When gaseous IrClBr2 (name: dibromochloroiridium) is calculated with binary-encounter-Bethe (BEB) theory on G0W0 levels//ωB97X-D3(BJ) (remark: not checked against measurements), the total electron-impact ionization cross section at 10 eV is 0.106 Å², the total electron-impact ionization cross section at 12 eV is 1.01 Å², the total electron-impact ionization cross section at 15 eV is 3.77 Å², the total electron-impact ionization cross section at 20 eV is 8.30 Å², the total electron-impact ionization cross section at 30 eV is 13.8 Å² and the total electron-impact ionization cross section at 50 eV is 17.6 Å².
We ran binary-encounter-Bethe (BEB) theory on G0W0 levels//ωB97X-D3(BJ) on gaseous IrH(CO)2 (name: dicarbonylhydridoiridium) (remark: not checked against measurements) and found that its total electron-impact ionization cross section at 10 eV is 0.526 Å², its total electron-impact ionization cross section at 12 eV is 1.50 Å², its total electron-impact ionization cross section at 15 eV is 2.95 Å², its total electron-impact ionization cross section at 20 eV is 5.64 Å², its total electron-impact ionization cross section at 30 eV is 9.64 Å² and its total electron-impact ionization cross section at 50 eV is 12.9 Å².
We ran binary-encounter-Bethe (BEB) theory on G0W0 levels//ωB97X-D3(BJ) on gaseous CoI(CO)2 (name: dicarbonyliodocobalt) (remark: not checked against measurements) and found that its total electron-impact ionization cross section at 10 eV is 0.558 Å², its total electron-impact ionization cross section at 12 eV is 1.76 Å², its total electron-impact ionization cross section at 15 eV is 3.46 Å², its total electron-impact ionization cross section at 20 eV is 5.99 Å², its total electron-impact ionization cross section at 30 eV is 10.2 Å² and its total electron-impact ionization cross section at 50 eV is 13.7 Å².
When gaseous RuCl4 (name: ruthenium tetrachloride) is calculated with binary-encounter-Bethe (BEB) theory on G0W0 levels//ωB97X-D3(BJ) (remark: not checked against measurements; a ground state's spin is unsure), the total electron-impact ionization cross section at 10 eV is 0.0102 Å², the total electron-impact ionization cross section at 12 eV is 0.415 Å², the total electron-impact ionization cross section at 15 eV is 2.61 Å², the total electron-impact ionization cross section at 20 eV is 7.27 Å², the total electron-impact ionization cross section at 30 eV is 13.2 Å² and the total electron-impact ionization cross section at 50 eV is 17.9 Å².
We ran binary-encounter-Bethe (BEB) theory on Hartree-Fock orbitals with an ωB97M-V threshold on gaseous Fe(OH)2 (name: dihydroxoiron) (remark: not checked against measurements) and found that its total electron-impact ionization cross section at 10 eV is 0.00940 Å², its total electron-impact ionization cross section at 12 eV is 0.0517 Å², its total electron-impact ionization cross section at 15 eV is 0.610 Å² and its total electron-impact ionization cross section at 20 eV is 1.85 Å².
When gaseous Hf(MeCp)2Me(OMe) (name: methoxo(methyl)bis(methylcyclopentadienyl)hafnium) is calculated with binary-encounter-Bethe (BEB) theory on G0W0 levels//ωB97X-D3(BJ) (remark: not checked against measurements), the total electron-impact ionization cross section at 10 eV is 1.29 Å², the total electron-impact ionization cross section at 12 eV is 3.48 Å², the total electron-impact ionization cross section at 15 eV is 8.24 Å², the total electron-impact ionization cross section at 20 eV is 17.8 Å², the total electron-impact ionization cross section at 30 eV is 31.3 Å² and the total electron-impact ionization cross section at 50 eV is 41.8 Å².
When gaseous EtCp (name: ethylcyclopentadienyl radical) is calculated with binary-encounter-Bethe (BEB) theory on G0W0 levels//ωB97X-D3(BJ) (remark: not checked against measurements), the total electron-impact ionization cross section at 10 eV is 0.563 Å², the total electron-impact ionization cross section at 12 eV is 1.19 Å², the total electron-impact ionization cross section at 15 eV is 3.03 Å², the total electron-impact ionization cross section at 20 eV is 6.89 Å², the total electron-impact ionization cross section at 30 eV is 12.6 Å² and the total electron-impact ionization cross section at 50 eV is 17.1 Å².
We ran binary-encounter-Bethe (BEB) theory on G0W0 levels//ωB97X-D3(BJ) on gaseous GeBrI2 (name: bromodiiodogermyl radical) (remark: not checked against measurements) and found that its total electron-impact ionization cross section at 10 eV is 0.190 Å², its total electron-impact ionization cross section at 12 eV is 2.00 Å², its total electron-impact ionization cross section at 15 eV is 5.79 Å², its total electron-impact ionization cross section at 20 eV is 10.7 Å², its total electron-impact ionization cross section at 30 eV is 16.2 Å² and its total electron-impact ionization cross section at 50 eV is 19.1 Å².
When gaseous Nb(tBu)Cl4 (name: (tert-butyl)tetrachloroniobium) is calculated with binary-encounter-Bethe (BEB) theory on Hartree-Fock orbitals with an ωB97M-V threshold (remark: not checked against measurements), the total electron-impact ionization cross section at 10 eV is 0.0307 Å², the total electron-impact ionization cross section at 12 eV is 0.339 Å², the total electron-impact ionization cross section at 15 eV is 2.44 Å², the total electron-impact ionization cross section at 20 eV is 8.52 Å², the total electron-impact ionization cross section at 30 eV is 17.1 Å² and the total electron-impact ionization cross section at 50 eV is 24.3 Å².
When gaseous SiCl3(NMe2) (name: trichloro(dimethylamino)silane) is calculated with binary-encounter-Bethe (BEB) theory on G0W0 levels//ωB97X-D3(BJ) (remark: not checked against measurements), the total electron-impact ionization cross section at 10 eV is 0.0571 Å², the total electron-impact ionization cross section at 12 eV is 0.350 Å², the total electron-impact ionization cross section at 15 eV is 2.44 Å², the total electron-impact ionization cross section at 20 eV is 7.34 Å², the total electron-impact ionization cross section at 30 eV is 14.3 Å² and the total electron-impact ionization cross section at 50 eV is 19.8 Å².
We ran binary-encounter-Bethe (BEB) theory on G0W0 levels//ωB97X-D3(BJ) on gaseous GaH2Ph (name: dihydrido(phenyl)gallium) (remark: not checked against measurements) and found that its total electron-impact ionization cross section at 10 eV is 0.226 Å², its total electron-impact ionization cross section at 12 eV is 1.22 Å², its total electron-impact ionization cross section at 15 eV is 3.35 Å², its total electron-impact ionization cross section at 20 eV is 7.33 Å², its total electron-impact ionization cross section at 30 eV is 12.9 Å² and its total electron-impact ionization cross section at 50 eV is 17.3 Å².
We ran binary-encounter-Bethe (BEB) theory on G0W0 levels//ωB97X-D3(BJ) on gaseous Ir(OAc)3 (name: tris(acetato)iridium) (remark: not checked against measurements) and found that its total electron-impact ionization cross section at 10 eV is 0.495 Å², its total electron-impact ionization cross section at 12 eV is 1.42 Å², its total electron-impact ionization cross section at 15 eV is 3.95 Å², its total electron-impact ionization cross section at 20 eV is 10.0 Å², its total electron-impact ionization cross section at 30 eV is 19.4 Å² and its total electron-impact ionization cross section at 50 eV is 28.0 Å².
We ran binary-encounter-Bethe (BEB) theory on G0W0 levels//ωB97X-D3(BJ) on gaseous CoF(CO)3 (name: tricarbonylfluorocobalt) (remark: not checked against measurements; a ground state's spin is unsure) and found that its total electron-impact ionization cross section at 10 eV is 0.0818 Å², its total electron-impact ionization cross section at 12 eV is 0.404 Å², its total electron-impact ionization cross section at 15 eV is 1.15 Å², its total electron-impact ionization cross section at 20 eV is 3.08 Å², its total electron-impact ionization cross section at 30 eV is 7.14 Å² and its total electron-impact ionization cross section at 50 eV is 11.3 Å².
When gaseous VOBr (name: bromooxovanadium) is calculated with binary-encounter-Bethe (BEB) theory on Hartree-Fock orbitals with an ωB97M-V threshold (remark: not checked against measurements), the total electron-impact ionization cross section at 10 eV is 0.0340 Å².
When gaseous AlF (name: aluminium monofluoride) is calculated with binary-encounter-Bethe (BEB) theory on G0W0 levels//ωB97X-D3(BJ) (remark: not checked against measurements), the total electron-impact ionization cross section at 10 eV is 0.0639 Å², the total electron-impact ionization cross section at 12 eV is 0.495 Å², the total electron-impact ionization cross section at 15 eV is 1.07 Å², the total electron-impact ionization cross section at 20 eV is 2.09 Å², the total electron-impact ionization cross section at 30 eV is 3.32 Å² and the total electron-impact ionization cross section at 50 eV is 4.16 Å².
When gaseous TiMeCl2 (name: dichloro(methyl)titanium) is calculated with binary-encounter-Bethe (BEB) theory on Hartree-Fock orbitals with an ωB97M-V threshold (remark: not checked against measurements), the total electron-impact ionization cross section at 10 eV is 0.0824 Å².
We ran binary-encounter-Bethe (BEB) theory on G0W0 levels//ωB97X-D3(BJ) on gaseous Mo(CO)5(PF3) (name: pentacarbonyl(trifluorophosphine)molybdenum) (remark: not checked against measurements) and found that its total electron-impact ionization cross section at 10 eV is 0.687 Å², its total electron-impact ionization cross section at 12 eV is 1.60 Å², its total electron-impact ionization cross section at 15 eV is 2.98 Å², its total electron-impact ionization cross section at 20 eV is 7.18 Å², its total electron-impact ionization cross section at 30 eV is 15.3 Å² and its total electron-impact ionization cross section at 50 eV is 22.9 Å².
When gaseous IrO (name: iridium monoxide) is calculated with binary-encounter-Bethe (BEB) theory on Hartree-Fock orbitals with an ωB97M-V threshold (remark: not checked against measurements; a ground state's spin is unsure), the total electron-impact ionization cross section at 10 eV is 0.0988 Å² and the total electron-impact ionization cross section at 12 eV is 0.514 Å².
We ran binary-encounter-Bethe (BEB) theory on G0W0 levels//ωB97X-D3(BJ) on gaseous Pd(allyl)F (name: (allyl)fluoropalladium) (remark: not checked against measurements) and found that its total electron-impact ionization cross section at 10 eV is 0.0811 Å², its total electron-impact ionization cross section at 12 eV is 0.692 Å², its total electron-impact ionization cross section at 15 eV is 2.29 Å², its total electron-impact ionization cross section at 20 eV is 5.33 Å², its total electron-impact ionization cross section at 30 eV is 9.87 Å² and its total electron-impact ionization cross section at 50 eV is 13.9 Å².
When gaseous Ti(NMe2)3(OSiH3) (name: tris(dimethylamido)(siloxo)titanium) is calculated with binary-encounter-Bethe (BEB) theory on G0W0 levels//ωB97X-D3(BJ) (remark: not checked against measurements), the total electron-impact ionization cross section at 10 eV is 0.814 Å², the total electron-impact ionization cross section at 12 eV is 2.21 Å², the total electron-impact ionization cross section at 15 eV is 5.74 Å², the total electron-impact ionization cross section at 20 eV is 13.8 Å², the total electron-impact ionization cross section at 30 eV is 25.3 Å² and the total electron-impact ionization cross section at 50 eV is 34.4 Å².
When gaseous MoO2(NEt2) (name: (diethylamido)dioxomolybdenum) is calculated with binary-encounter-Bethe (BEB) theory on G0W0 levels//ωB97X-D3(BJ) (remark: not checked against measurements), the total electron-impact ionization cross section at 10 eV is 0.163 Å², the total electron-impact ionization cross section at 12 eV is 0.736 Å², the total electron-impact ionization cross section at 15 eV is 2.72 Å², the total electron-impact ionization cross section at 20 eV is 7.32 Å², the total electron-impact ionization cross section at 30 eV is 14.1 Å² and the total electron-impact ionization cross section at 50 eV is 20.0 Å².
We ran binary-encounter-Bethe (BEB) theory on G0W0 levels//ωB97X-D3(BJ) on gaseous SiMe3(dmae) (name: (2-dimethylaminoethoxy)trimethylsilane) (remark: not checked against measurements) and found that its total electron-impact ionization cross section at 10 eV is 0.208 Å², its total electron-impact ionization cross section at 12 eV is 1.02 Å², its total electron-impact ionization cross section at 15 eV is 3.60 Å², its total electron-impact ionization cross section at 20 eV is 10.1 Å², its total electron-impact ionization cross section at 30 eV is 19.6 Å² and its total electron-impact ionization cross section at 50 eV is 27.3 Å².
When gaseous Mo(CO)2(PF3) (name: dicarbonyl(trifluorophosphine)molybdenum) is calculated with binary-encounter-Bethe (BEB) theory on G0W0 levels//ωB97X-D3(BJ) (remark: not checked against measurements), the total electron-impact ionization cross section at 10 eV is 0.792 Å², the total electron-impact ionization cross section at 12 eV is 1.72 Å², the total electron-impact ionization cross section at 15 eV is 3.05 Å², the total electron-impact ionization cross section at 20 eV is 6.40 Å², the total electron-impact ionization cross section at 30 eV is 11.8 Å² and the total electron-impact ionization cross section at 50 eV is 16.7 Å².
When gaseous InMe2(iPr) (name: isopropyldimethylindium) is calculated with binary-encounter-Bethe (BEB) theory on G0W0 levels//ωB97X-D3(BJ) (remark: not checked against measurements), the total electron-impact ionization cross section at 10 eV is 0.413 Å², the total electron-impact ionization cross section at 12 eV is 1.12 Å², the total electron-impact ionization cross section at 15 eV is 3.34 Å², the total electron-impact ionization cross section at 20 eV is 8.03 Å², the total electron-impact ionization cross section at 30 eV is 14.6 Å² and the total electron-impact ionization cross section at 50 eV is 19.7 Å².
We ran binary-encounter-Bethe (BEB) theory on G0W0 levels//ωB97X-D3(BJ) on gaseous SeH (name: selenium monohydride) (remark: not checked against measurements) and found that its total electron-impact ionization cross section at 10 eV is 0.0471 Å², its total electron-impact ionization cross section at 12 eV is 0.511 Å², its total electron-impact ionization cross section at 15 eV is 1.37 Å², its total electron-impact ionization cross section at 20 eV is 2.64 Å², its total electron-impact ionization cross section at 30 eV is 4.09 Å² and its total electron-impact ionization cross section at 50 eV is 4.91 Å².
When gaseous V(NCO)4 (name: tetrakis(isocyanato)vanadium) is calculated with binary-encounter-Bethe (BEB) theory on Hartree-Fock orbitals with an ωB97M-V threshold (remark: not checked against measurements; its ionization threshold is unsure), the total electron-impact ionization cross section at 10 eV is 0.0373 Å², the total electron-impact ionization cross section at 12 eV is 0.139 Å², the total electron-impact ionization cross section at 15 eV is 1.05 Å², the total electron-impact ionization cross section at 20 eV is 3.47 Å², the total electron-impact ionization cross section at 30 eV is 9.15 Å² and the total electron-impact ionization cross section at 50 eV is 15.0 Å².
When gaseous PO(OMe)2 (name: dimethoxooxophosphorus) is calculated with binary-encounter-Bethe (BEB) theory on G0W0 levels//ωB97X-D3(BJ) (remark: not checked against measurements), the total electron-impact ionization cross section at 10 eV is 0.0568 Å², the total electron-impact ionization cross section at 12 eV is 0.246 Å², the total electron-impact ionization cross section at 15 eV is 1.24 Å², the total electron-impact ionization cross section at 20 eV is 3.85 Å², the total electron-impact ionization cross section at 30 eV is 8.19 Å² and the total electron-impact ionization cross section at 50 eV is 12.3 Å².
We ran binary-encounter-Bethe (BEB) theory on Hartree-Fock orbitals with an ωB97M-V threshold on gaseous ScEt2(OH) (name: diethyl(hydroxo)scandium) (remark: not checked against measurements) and found that its total electron-impact ionization cross section at 10 eV is 0.523 Å², its total electron-impact ionization cross section at 12 eV is 1.25 Å², its total electron-impact ionization cross section at 15 eV is 2.82 Å², its total electron-impact ionization cross section at 20 eV is 6.41 Å², its total electron-impact ionization cross section at 30 eV is 11.6 Å² and its total electron-impact ionization cross section at 50 eV is 15.9 Å².
We ran binary-encounter-Bethe (BEB) theory on G0W0 levels//ωB97X-D3(BJ) on gaseous AsI2 (name: arsenic diiodide) (remark: not checked against measurements) and found that its total electron-impact ionization cross section at 10 eV is 0.390 Å², its total electron-impact ionization cross section at 12 eV is 2.14 Å², its total electron-impact ionization cross section at 15 eV is 5.37 Å², its total electron-impact ionization cross section at 20 eV is 9.30 Å², its total electron-impact ionization cross section at 30 eV is 13.6 Å² and its total electron-impact ionization cross section at 50 eV is 15.7 Å².
We ran binary-encounter-Bethe (BEB) theory on G0W0 levels//ωB97X-D3(BJ) on gaseous Cu(acac)(C2H4) (name: (acetylacetonato)(ethylene)copper) (remark: not checked against measurements) and found that its total electron-impact ionization cross section at 10 eV is 0.457 Å², its total electron-impact ionization cross section at 12 eV is 1.33 Å², its total electron-impact ionization cross section at 15 eV is 3.36 Å², its total electron-impact ionization cross section at 20 eV is 8.24 Å², its total electron-impact ionization cross section at 30 eV is 15.8 Å² and its total electron-impact ionization cross section at 50 eV is 22.7 Å².
We ran binary-encounter-Bethe (BEB) theory on G0W0 levels//ωB97X-D3(BJ) on gaseous PtHMe(cod) (name: (1,5-cyclooctadiene)hydrido(methyl)platinum) (remark: not checked against measurements) and found that its total electron-impact ionization cross section at 10 eV is 0.913 Å², its total electron-impact ionization cross section at 12 eV is 2.64 Å², its total electron-impact ionization cross section at 15 eV is 6.64 Å², its total electron-impact ionization cross section at 20 eV is 13.9 Å², its total electron-impact ionization cross section at 30 eV is 24.2 Å² and its total electron-impact ionization cross section at 50 eV is 32.0 Å².
We ran binary-encounter-Bethe (BEB) theory on Hartree-Fock orbitals with an ωB97M-V threshold on gaseous InBr3(py) (name: tribromo(pyridine)indium) (remark: not checked against measurements) and found that its total electron-impact ionization cross section at 10 eV is 0.0849 Å² and its total electron-impact ionization cross section at 12 eV is 1.72 Å².